Simulation summary

LiIr3 (space group Imm2) / r2SCAN meta-GGA (remark: not checked against measurements) / ballistic conductance per area (across the (111) plane): 1.10 ×10¹⁵ S/m² / ballistic conductance per area (mean over all planes): 0.971 ×10¹⁵ S/m²